reaction Ru(C2H5)Cp(CO)2* → Ru(cyclo[CCHCHCHCH])(C2H5)(CO)2* + H* on Ru(0001) by harmonic transition-state theory on optB88-vdW//rev-vdW-DF2 (remark: the same calculation in rev-vdW-DF2 missed its lab check on barriers) -> log₁₀ of the forward rate constant k$_f$ (s⁻¹) at 200 °C 11.3, log₁₀ of the forward rate constant k$_f$ (s⁻¹) at 300 °C 11.6, log₁₀ of the forward rate constant k$_f$ (s⁻¹) at 400 °C 11.8, log10 of the reaction probability per gas-surface collision at 300 °C 0.0
reaction N2* → 2 N* on Si-terminated hexagonal MoSi2(10-11) by harmonic transition-state theory on RPBE//rev-vdW-DF2 (remark: the surface itself rearranges; the reactant is unbound in this method, so this means little) -> log₁₀ of the forward rate constant k$_f$ (s⁻¹) at 200 °C 2.8, log₁₀ of the forward rate constant k$_f$ (s⁻¹) at 300 °C 4.4, log₁₀ of the forward rate constant k$_f$ (s⁻¹) at 400 °C 5.6